DFT results

With r2SCAN+rVV10, we obtain for a freestanding (-101)-oriented monoclinic ZrO2 (P21/c) thin film with a thickness of 8 cation layers (4 H2O adsorbed on each surface per 35 Å² cell) (remark: not checked against measurements) an eff. coordination no., cation layer 1 from the surface, avg. of both faces of 6.5, an eff. coordination no., cation layer 2 from the surface, avg. of both faces of 6.8, an eff. coordination no., cation layer 3 from the surface, avg. of both faces of 6.7 and an eff. coordination no., cation layer 4 from the surface, avg. of both faces of 6.7.